First-principles data

| Compound | Case | Functional | Remark | log10 of the equilibrium fractional coverage by the intact molecule at 250 °C, ignoring reactions |
|---|---|---|---|---|
| bare (110) face of tungsten | tetrakis(dimethylamido)molybdenum adsorbed on a full inhibitor layer of bis(dimethylamino)dimethylsilane (bound by SiMe2(NMe2)2 → SiC4H12N* + C2H6N*; 1.3 per nm²), less one molecule per cell,, 1.48 nm² surface unit cell, gas-phase pressure of 10 Pa | transition-state theory on r2SCAN+rVV10 | not checked against measurements; the inhibitors move aside, over an unknown barrier; with estimated vibrations | 0.0 |
| bare C54-TiSi2(001) | HfCl4 adsorbed on a full inhibitor layer of ethanol (bound by EtOH → C2H5O* + H*; 5.1 per nm²), less one molecule per cell,, 1.57 nm² cell, gas at 10 Pa | transition-state theory on optB88-vdW//r2SCAN+rVV10 | not checked against measurements; the slab has a lower form; with estimated vibrations | -6.6 |
| Cu₂O(100) surface bearing 5.6 bridging OH groups per nm², representing the native oxide of copper | bis(ethylcyclopentadienyl)ruthenium adsorbed on a full inhibitor layer of acetylacetone (enol) (bound by Hacac + OH* → C5H7O2* + H2O; 2.8 per nm²), 1.43 nm² surface unit cell, gas-phase pressure of 10 Pa | transition-state theory on r2SCAN+rVV10 | not checked against measurements; with estimated vibrations | -9.0 |
| amorphous Si₃N₄ with 4.3 NH₂ and 4.3 NH per 100 Å² of surface | tricarbonyl(trimethylenemethane)ruthenium adsorbed on a full inhibitor layer of 2,2,6,6-tetramethyl-3,5-heptanedione (enol) (bound by Hthd + NH2* → C11H19O2* + NH3; 1.7 per nm²), 1.16 nm² surface unit cell, gas-phase pressure of 10 Pa | transition-state theory on ωB97M-V//r2SCAN+rVV10 | not checked against measurements; one patch of a glass that a learned potential made; the slab has a lower form; with estimated vibrations | -8.8 |